DFT results

Q: What does r2SCAN+rVV10 give for polar orthorhombic (Pca21) HfO2 with Mg on 6.25% of the cation sites and compensating vacancies on 3.12% of the O sites ((111) film at -2% biaxial strain, one quasi-random Hf30Mg2O62 cell)?
A: The Bader charge of Mg (average) is 1.77 e, the Bader charge of Hf (average) is 2.72 e and the Bader charge of O (average) is -1.37 e.